DFT results

[hybrid DFT (HSE06)] Bi4PtPd3Lu4 (space group P-43m): formation energy = -1.13 eV per atom
[DFT (PBEsol)] Ge6SiC (space group P3m1): volume = 19.7 Å³ per atom